Computed values

Compound	Symmetry	Theory	Result
GaPtHf	No. 187	DFT-r2SCAN	ρ 14.40 g cm⁻³; mean nearest-neighbour distance 2.661 angstrom; cell length a 4.354 angstrom; unit-cell edge length c 3.113 angstrom; ⟨d⟩ from the Pt site to its 3 NNs 2.514 angstrom
Ga3CdCa	No. 119	DFT-r2SCAN	ρ 5.746 g cm⁻³; mean nearest-neighbour distance 2.705 angstrom; cell length a 4.319 angstrom; unit-cell edge length c 11.21 angstrom; ⟨d⟩ from the Cd site to its 4 NNs 2.676 angstrom